DFT results

According to transition-state theory on optB88-vdW//r2SCAN+rVV10, the reaction O-H* + SiMe3(NMe2) → O-SiMe3* + HNMe2 (SiMe3(NMe2) = (dimethylamino)trimethylsilane) on methylated amorphous SiO₂ with 2.8 Si-CH₃/nm² and 1.4 OH/nm² (model of SiOCH) (in-plane cell area 1.45 nm², pressure of the gas 10 Pa) (remark: not checked against measurements; one patch of a glass that a learned potential made; the slab may have a lower form) has an Arrhenius activation energy for desorption of the gaseous product at 250 °C of 0.46 eV and a log10(k_des/s⁻¹) of the gaseous product at 250 °C of 11.3.